CuF4(H2O)²⁻ (aq), square pyramidal, doublet; B3LYP-D4/C-PCM with 12 explicit outer waters; mean bond length from Cu to F 1.946 Å; mean bond length from Cu to water 2.344 Å; number of hydrogen bonds donated to the outer waters 2; number of hydrogen bonds accepted from the outer waters 10
aqueous [CuF(OH)(H2O)3], square pyramidal, doublet; B3LYP-D4/C-PCM with 12 explicit outer waters; mean bond length from Cu to F 1.949 Å; mean bond length from Cu to hydroxide 1.932 Å; mean bond length from Cu to water 2.151 Å; number of hydrogen bonds donated to the outer waters 6; number of hydrogen bonds accepted from the outer waters 6
CuF3²⁻ (aq), T-shaped, singlet; B3LYP-D4/C-PCM with 12 explicit outer waters (remark: a species may have a lower form); mean bond length from Cu to F 2.039 Å; number of hydrogen bonds donated to the outer waters 0.00; number of hydrogen bonds accepted from the outer waters 9